Relaxed structures from a DFT study of Mg on Zn's site at the Zn core of the 30° Shockley partial in ZnS (F-43m)

They can include metastable forms and reference structures, such as a clean host or a free molecule. Learned potentials proposed many of the starting structures, and made any amorphous part.

The defect in the dipole's cell (MgS288Zn287, charge -2), relaxed in r2SCAN:
576
Lattice="20.4859 -18.6917 0.9476 19.2474 18.6917 -1.1336 0 0 15.2456" pbc="T T T"
Zn 12.667 9.68 -0.458
Zn 25.906 9.762 -0.526
S 12.691 12.029 -0.451
S 25.896 12.076 -0.483
S 21.556 5.834 -0.374
Zn 17.11 6.579 -0.368
Zn 23.746 6.63 -0.436
S 17.099 8.921 -0.396
S 23.713 8.958 -0.444
Zn 19.301 9.709 -0.394
S 19.313 12.046 -0.368
Zn 14.902 12.806 -0.377
Zn 21.517 12.845 -0.398
Zn 21.632 3.5 -0.298
S 21.551 15.177 -0.329
Zn 17.169 15.94 -0.285
Zn 19.619 0.386 -0.104
Zn 12.994 0.325 -0.025
Zn 17.566 -2.726 0.089
Zn 24.211 -2.706 0.099
S 15.396 -3.518 0.168
S 28.758 -3.418 0.193
Zn 28.742 -5.779 0.298
S 13.27 -6.653 0.362
Zn 11.038 -2.735 0.393
Zn 8.858 -5.841 0.56
S 8.841 -3.543 0.644
S 35.441 -3.545 0.65
Zn 31.013 -2.726 0.572
Zn 29.288 0.606 0.586
Zn 4.515 -2.707 0.749
S 37.78 -0.412 0.776
Zn 35.595 0.372 0.827
S 4.584 -0.373 0.856
Zn 2.422 0.411 0.924
S 31.348 -0.446 0.969
Zn 9.138 0.305 0.965
S 35.744 2.708 1.001
Zn 4.834 3.517 1.1
Zn 31.431 3.568 1.137
S 9.326 2.673 1.222
S 31.454 5.888 1.196
Zn 7.124 6.595 1.254
S 29.262 2.864 1.37
S 11.562 5.757 1.413
Zn 27.029 6.685 1.351
S 27.01 8.999 1.373
Zn 24.812 12.869 1.433
Zn 11.574 3.371 1.461
Zn 24.921 3.531 1.507
S 18.241 5.823 1.543
S 24.852 5.863 1.47
Zn 13.766 6.543 1.492
Zn 20.436 6.606 1.528
S 13.776 8.9 1.456
S 20.411 8.94 1.509
Zn 15.981 9.684 1.506
Zn 22.609 9.737 1.466
S 16.006 12.028 1.528
S 22.609 12.065 1.499
Zn 18.213 12.819 1.541
S 16.12 2.706 1.6
S 22.747 2.723 1.614
Zn 18.307 3.485 1.619
S 18.261 15.157 1.613
Zn 20.471 15.963 1.587
S 20.739 -0.393 1.814
Zn 16.316 0.372 1.81
Zn 22.921 0.388 1.763
S 14.169 -0.414 1.884
S 27.511 -0.379 1.937
S 23.085 -15.943 2.036
S 18.694 -3.504 2.002
S 25.38 -3.479 2.021
Zn 20.882 -2.723 1.974
Zn 18.694 -15.179 2.073
S 18.765 -12.844 2.138
S 25.377 -12.829 2.121
Zn 20.969 -12.053 2.107
S 20.992 -9.715 2.123
Zn 23.198 -8.935 2.125
S 23.195 -6.596 2.087
Zn 18.749 -5.831 2.089
Zn 25.404 -5.817 2.118
Zn 14.264 -2.733 2.069
Zn 27.6 -2.68 2.082
Zn 14.403 -12.053 2.224
S 27.624 -9.738 2.192
Zn 16.585 -8.941 2.173
S 16.562 -6.618 2.151
S 29.849 -6.613 2.223
S 14.397 -9.736 2.259
Zn 29.838 -8.973 2.278
Zn 12.161 -5.874 2.275
S 12.128 -3.585 2.262
Zn 9.971 -8.94 2.399
S 9.956 -6.633 2.449
Zn 32.076 -5.889 2.404
S 32.126 -3.551 2.484
S 5.579 -3.505 2.642
Zn 34.347 -2.765 2.565
Zn 7.795 -2.696 2.57
Zn 38.878 0.392 2.689
S 1.321 -0.39 2.823
S 7.834 -0.389 2.751
S 34.55 -0.43 2.759
Zn 5.705 0.407 2.766
Zn 32.396 0.409 2.827
Zn 34.691 3.512 2.922
S 5.931 2.747 3.006
S 32.499 2.731 3.034
Zn 8.202 3.436 3.113
Zn 30.341 6.659 3.104
Zn 28.144 3.622 3.223
S 8.221 5.806 3.167
S 28.132 5.93 3.254
Zn 10.447 6.545 3.301
S 10.455 8.913 3.251
Zn 25.903 9.764 3.286
S 25.895 12.077 3.329
S 12.764 2.664 3.408
S 26.009 2.746 3.439
S 14.909 5.801 3.409
S 21.551 5.836 3.436
Zn 17.108 6.579 3.441
Zn 23.738 6.635 3.371
S 17.098 8.921 3.415
S 23.71 8.961 3.368
Zn 12.669 9.673 3.357
Zn 19.3 9.71 3.415
S 12.696 12.023 3.368
S 19.313 12.046 3.443
Zn 14.907 12.798 3.437
Zn 21.516 12.846 3.412
S 19.441 2.718 3.538
Zn 14.953 3.451 3.484
Zn 21.623 3.504 3.503
S 21.551 15.177 3.482
Zn 17.177 15.936 3.53
Zn 26.181 0.418 3.63
S 10.931 -0.545 3.701
S 17.445 -0.4 3.73
S 24.024 -0.393 3.706
Zn 19.613 0.388 3.699
Zn 12.991 0.324 3.783
Zn 21.994 -15.167 3.945
S 22.017 -3.495 3.893
Zn 17.565 -2.727 3.898
Zn 24.221 -2.724 3.897
S 19.781 -15.962 3.973
S 22.065 -12.828 4.01
Zn 24.281 -12.053 4.026
S 24.306 -9.708 4.036
Zn 19.885 -8.939 4.03
S 19.87 -6.607 3.997
S 26.53 -6.593 4.04
Zn 22.068 -5.829 3.984
S 15.394 -3.519 3.979
S 28.769 -3.464 4.035
S 15.485 -12.852 4.122
Zn 17.679 -12.056 4.052
S 17.688 -9.727 4.074
Zn 26.523 -8.945 4.088
Zn 15.442 -5.837 4.059
Zn 28.748 -5.824 4.118
Zn 13.285 -8.965 4.171
S 13.268 -6.657 4.173
Zn 11.036 -2.736 4.204
S 11.08 -9.718 4.292
Zn 8.857 -5.842 4.371
Zn 30.998 -2.775 4.374
S 35.448 -3.552 4.467
S 8.84 -3.543 4.455
Zn 4.515 -2.706 4.56
S 37.8 -0.416 4.601
S 4.584 -0.373 4.668
S 31.206 -0.415 4.696
Zn 2.422 0.412 4.737
Zn 35.63 0.38 4.664
Zn 9.136 0.305 4.775
S 35.757 2.713 4.824
Zn 4.834 3.518 4.911
Zn 31.46 3.58 4.938
Zn 29.242 0.611 5.031
S 9.326 2.672 5.033
S 31.441 5.886 5.005
S 29.248 2.86 5.146
Zn 7.124 6.595 5.065
S 11.562 5.756 5.224
Zn 27.02 6.683 5.161
S 27.007 8.994 5.184
Zn 24.81 12.871 5.244
Zn 11.575 3.369 5.273
Zn 24.891 3.538 5.321
S 24.844 5.862 5.277
Zn 13.767 6.541 5.305
Zn 20.43 6.608 5.337
S 13.778 8.898 5.271
S 20.409 8.942 5.32
Zn 15.983 9.681 5.32
Zn 22.605 9.74 5.277
S 16.009 12.025 5.343
S 22.608 12.067 5.31
S 16.115 2.705 5.41
S 22.728 2.725 5.423
Zn 18.301 3.485 5.428
S 18.237 5.823 5.353
Zn 18.216 12.816 5.355
S 18.264 15.154 5.429
Zn 20.474 15.961 5.4
S 20.724 -0.397 5.621
S 27.319 -0.393 5.602
Zn 16.309 0.371 5.617
Zn 22.894 0.397 5.582
S 14.163 -0.416 5.693
S 23.085 -15.942 5.847
S 18.692 -3.506 5.812
S 25.363 -3.485 5.838
Zn 20.878 -2.726 5.784
Zn 18.707 -15.175 5.89
S 25.377 -12.828 5.932
Zn 20.972 -12.051 5.92
S 20.991 -9.715 5.936
Zn 23.198 -8.937 5.938
S 23.191 -6.597 5.899
Zn 18.748 -5.834 5.9
Zn 25.4 -5.831 5.933
Zn 14.261 -2.735 5.88
Zn 27.58 -2.738 5.886
S 18.768 -12.842 5.952
Zn 14.4 -12.055 6.034
S 27.624 -9.738 6.003
Zn 16.582 -8.943 5.983
S 16.559 -6.621 5.962
S 29.856 -6.622 6.044
S 14.392 -9.74 6.069
Zn 29.842 -8.983 6.094
Zn 12.159 -5.876 6.086
S 12.125 -3.588 6.073
Zn 9.969 -8.944 6.209
Zn 32.078 -5.882 6.214
S 9.954 -6.637 6.26
S 32.119 -3.529 6.292
Zn 34.35 -2.769 6.374
Zn 7.796 -2.696 6.382
S 5.579 -3.503 6.453
S 34.488 -0.424 6.547
Zn 38.888 0.394 6.513
S 1.327 -0.391 6.639
S 7.836 -0.389 6.563
Zn 5.707 0.407 6.577
Zn 32.337 0.415 6.619
Zn 34.684 3.511 6.735
S 5.932 2.746 6.817
S 32.478 2.732 6.842
Zn 8.203 3.435 6.924
Zn 30.342 6.66 6.926
S 8.222 5.805 6.978
Zn 28.12 3.615 7.06
S 28.133 5.915 7.056
Zn 10.45 6.541 7.114
S 10.459 8.908 7.064
Zn 25.9 9.766 7.096
S 25.894 12.078 7.139
S 12.764 2.663 7.221
S 25.99 2.752 7.241
S 14.909 5.798 7.222
S 21.544 5.839 7.246
Zn 23.729 6.639 7.181
S 17.099 8.919 7.228
S 23.707 8.963 7.177
Zn 12.669 9.679 7.168
Zn 19.3 9.708 7.23
S 12.694 12.032 7.179
Zn 14.907 12.802 7.249
Zn 21.517 12.845 7.225
S 19.429 2.717 7.347
Zn 14.955 3.449 7.299
Zn 21.606 3.509 7.317
Zn 17.109 6.577 7.256
S 19.314 12.044 7.256
S 21.553 15.176 7.296
Zn 17.174 15.938 7.34
Zn 26.144 0.442 7.439
S 10.934 -0.546 7.515
S 17.43 -0.404 7.538
S 24.002 -0.395 7.507
Zn 19.592 0.387 7.504
Zn 12.994 0.323 7.598
S 22.008 -3.499 7.706
Zn 17.56 -2.731 7.708
Zn 24.207 -2.728 7.723
S 19.786 -15.962 7.791
Zn 21.998 -15.166 7.759
S 22.066 -12.827 7.823
Zn 24.282 -12.053 7.838
S 24.307 -9.708 7.848
Zn 19.882 -8.942 7.842
S 19.866 -6.611 7.809
Zn 22.064 -5.833 7.798
S 15.389 -3.523 7.789
S 28.757 -3.452 7.838
S 15.476 -12.854 7.933
Zn 17.674 -12.059 7.864
S 17.684 -9.73 7.885
Zn 26.524 -8.947 7.9
S 26.529 -6.593 7.854
Zn 15.439 -5.84 7.87
Zn 28.745 -5.822 7.929
Zn 13.283 -8.967 7.984
S 13.264 -6.66 7.984
Zn 11.037 -2.737 8.016
S 11.076 -9.721 8.103
Zn 8.857 -5.843 8.182
Zn 30.991 -2.765 8.197
S 8.84 -3.544 8.267
S 35.443 -3.547 8.277
Zn 4.516 -2.707 8.373
S 37.771 -0.412 8.402
S 4.588 -0.373 8.48
S 31.183 -0.406 8.504
Zn 35.59 0.379 8.467
Zn 9.138 0.305 8.588
Zn 2.427 0.412 8.551
S 35.744 2.711 8.633
Zn 4.836 3.516 8.723
S 9.327 2.673 8.845
Zn 31.455 3.578 8.773
S 31.438 5.885 8.821
Zn 7.124 6.593 8.876
Zn 29.242 0.624 8.975
S 29.239 2.87 8.961
S 11.562 5.756 9.038
Zn 27.017 6.684 8.97
S 27.006 8.994 8.988
Zn 11.576 3.37 9.086
Zn 24.875 3.546 9.144
S 24.839 5.867 9.081
Zn 13.767 6.543 9.117
S 13.777 8.899 9.081
S 20.41 8.939 9.134
Zn 15.983 9.682 9.132
Zn 22.606 9.738 9.091
S 22.609 12.065 9.123
Zn 24.811 12.87 9.057
S 16.118 2.703 9.225
S 22.714 2.726 9.227
Zn 18.305 3.482 9.248
S 18.239 5.82 9.168
Zn 20.433 6.604 9.157
S 16.008 12.026 9.153
Zn 18.215 12.818 9.166
S 18.263 15.155 9.237
Zn 20.473 15.962 9.211
S 27.29 -0.399 9.33
S 20.692 -0.404 9.422
Zn 16.315 0.369 9.438
Zn 22.851 0.398 9.382
S 14.168 -0.417 9.508
S 18.683 -3.511 9.622
Zn 20.869 -2.731 9.599
S 23.088 -15.943 9.66
Zn 18.697 -15.178 9.701
S 25.377 -12.83 9.744
Zn 20.968 -12.054 9.732
S 20.988 -9.718 9.747
S 23.188 -6.6 9.711
Zn 18.742 -5.838 9.712
S 25.355 -3.486 9.651
Zn 14.262 -2.735 9.693
Zn 27.573 -2.741 9.713
S 18.762 -12.844 9.763
S 27.625 -9.741 9.813
Zn 16.579 -8.946 9.796
Zn 23.195 -8.94 9.75
S 16.554 -6.624 9.773
S 29.857 -6.628 9.847
Zn 25.397 -5.832 9.75
Zn 14.396 -12.056 9.851
S 14.388 -9.741 9.881
Zn 29.842 -8.986 9.903
Zn 12.159 -5.877 9.899
S 12.126 -3.588 9.885
Zn 9.969 -8.944 10.024
Zn 32.073 -5.869 10.028
S 9.954 -6.638 10.071
S 32.108 -3.52 10.108
Zn 34.338 -2.763 10.186
Zn 7.796 -2.697 10.194
S 5.58 -3.504 10.265
Zn 38.877 0.392 10.313
S 1.32 -0.391 10.445
S 7.837 -0.389 10.375
S 34.471 -0.421 10.355
Zn 5.708 0.407 10.391
Zn 32.304 0.396 10.498
S 5.933 2.746 10.63
Zn 34.667 3.507 10.551
S 32.47 2.727 10.662
Zn 8.204 3.436 10.736
S 8.222 5.806 10.79
Zn 30.335 6.656 10.75
Zn 28.114 3.623 10.901
S 28.123 5.93 10.859
Zn 10.448 6.545 10.926
S 10.456 8.913 10.878
Zn 25.904 9.763 10.908
S 25.895 12.076 10.95
S 12.766 2.664 11.033
S 25.976 2.751 11.032
S 14.91 5.799 11.033
Zn 23.736 6.637 11
S 17.1 8.92 11.04
S 23.71 8.962 10.989
Zn 12.667 9.681 10.978
Zn 19.301 9.709 11.042
S 12.692 12.031 10.986
Zn 21.517 12.845 11.037
Zn 14.956 3.45 11.111
Zn 21.624 3.499 11.146
S 21.552 5.833 11.061
Zn 17.11 6.578 11.068
S 19.314 12.045 11.068
Zn 14.904 12.805 11.058
S 21.552 15.176 11.106
Zn 17.17 15.939 11.149
Zn 26.082 0.431 11.163
S 19.441 2.714 11.165
S 10.935 -0.545 11.326
S 23.939 -0.402 11.288
Zn 19.615 0.384 11.338
S 17.445 -0.402 11.358
Zn 12.995 0.324 11.41
S 21.998 -3.506 11.515
Zn 17.562 -2.729 11.524
Zn 24.199 -2.724 11.539
S 19.781 -15.963 11.598
Zn 21.994 -15.168 11.569
S 22.063 -12.83 11.633
Zn 24.28 -12.057 11.648
S 19.86 -6.615 11.62
Zn 22.058 -5.837 11.61
S 15.392 -3.522 11.602
S 28.774 -3.478 11.627
S 15.474 -12.857 11.745
Zn 17.67 -12.062 11.676
S 17.681 -9.732 11.696
S 24.304 -9.713 11.658
Zn 26.522 -8.952 11.71
Zn 19.879 -8.946 11.653
S 26.529 -6.602 11.663
Zn 15.44 -5.839 11.683
Zn 28.749 -5.828 11.734
Zn 13.282 -8.967 11.799
S 13.265 -6.66 11.797
Zn 11.038 -2.736 11.828
S 11.077 -9.721 11.916
Zn 8.857 -5.842 11.994
Zn 30.993 -2.681 12.015
S 8.841 -3.544 12.078
S 35.441 -3.546 12.084
Zn 4.516 -2.707 12.184
S 37.777 -0.413 12.207
S 4.584 -0.373 12.29
S 31.091 -0.366 12.32
Zn 35.597 0.375 12.266
Zn 9.139 0.305 12.4
Zn 2.422 0.411 12.359
S 35.743 2.709 12.441
Zn 4.834 3.517 12.534
Zn 31.387 3.551 12.59
S 31.439 5.876 12.633
S 9.327 2.673 12.657
S 29.205 2.853 12.742
Zn 7.124 6.595 12.688
S 11.562 5.757 12.849
Zn 27.029 6.683 12.789
S 27.01 8.998 12.802
S 27.176 -0.505 12.935
Zn 11.576 3.371 12.897
S 24.851 5.866 12.894
Zn 13.767 6.543 12.927
S 13.777 8.9 12.89
S 20.412 8.939 12.945
Zn 15.982 9.684 12.942
Zn 22.609 9.736 12.903
S 22.61 12.064 12.934
Zn 24.812 12.868 12.868
S 16.121 2.705 13.037
Zn 24.915 3.537 12.971
S 18.242 5.821 12.979
Zn 20.437 6.604 12.967
S 16.006 12.028 12.963
Zn 18.213 12.819 12.977
S 18.26 15.156 13.047
Zn 20.47 15.962 13.021
S 22.745 2.719 13.052
Zn 18.309 3.483 13.06
Zn 16.317 0.371 13.249
Zn 22.929 0.385 13.245
S 14.17 -0.415 13.32
S 20.74 -0.394 13.253
S 18.691 -3.506 13.436
Zn 20.878 -2.724 13.414
S 23.086 -15.944 13.47
Zn 18.692 -15.18 13.511
Zn 20.965 -12.058 13.543
S 23.177 -6.614 13.521
Zn 18.746 -5.834 13.525
S 25.33 -3.522 13.458
Zn 14.264 -2.733 13.505
Zn 27.546 -2.745 13.457
Zn 29.149 0.592 13.487
S 18.762 -12.847 13.573
S 25.376 -12.829 13.555
S 20.984 -9.723 13.558
S 27.624 -9.739 13.626
Zn 16.58 -8.945 13.608
Zn 23.191 -8.949 13.561
S 16.558 -6.622 13.585
Zn 25.385 -5.851 13.558
Zn 14.389 -12.061 13.664
S 14.391 -9.743 13.693
Zn 29.839 -8.975 13.718
S 29.852 -6.616 13.666
Zn 12.161 -5.875 13.71
S 12.128 -3.586 13.697
Zn 9.971 -8.941 13.836
Zn 32.071 -5.867 13.832
S 9.955 -6.634 13.883
S 32.115 -3.526 13.905
Zn 34.34 -2.754 13.994
Zn 7.796 -2.697 14.005
S 5.58 -3.505 14.076
Zn 38.876 0.391 14.122
S 7.836 -0.389 14.186
S 34.497 -0.42 14.154
Zn 5.706 0.407 14.201
Zn 32.292 0.351 14.235
S 1.319 -0.39 14.256
S 5.932 2.746 14.441
Zn 34.648 3.496 14.354
S 32.463 2.704 14.462
Zn 8.202 3.436 14.547
S 8.221 5.806 14.602
Zn 30.349 6.67 14.552
Zn 28.204 3.641 14.701
S 28.143 5.955 14.684
Zn 10.447 6.546 14.737
S 10.456 8.913 14.688
S 12.765 2.665 14.844
S 14.91 5.8 14.844
S 26.04 2.796 14.857
Zn 14.955 3.451 14.92
S 19.446 2.717 14.975
S 10.934 -0.544 15.137
Mg 26.431 0.377 15.072
S 17.449 -0.399 15.168
S 24.07 -0.383 15.15
S 22.012 -3.498 15.33
S 19.782 -15.963 15.407
Zn 21.993 -15.168 15.38
S 22.065 -12.829 15.445
S 19.866 -6.611 15.432
Zn 22.065 -5.83 15.421
Zn 17.669 -12.063 15.486
Zn 24.281 -12.054 15.46
S 17.684 -9.732 15.508
S 24.308 -9.709 15.47
Zn 19.881 -8.943 15.465
Zn 26.526 -8.943 15.523
S 26.533 -6.593 15.474
Zn 15.444 -5.835 15.494
S 15.476 -12.862 15.555
Zn 13.29 -8.961 15.608
S 11.085 -9.708 15.727
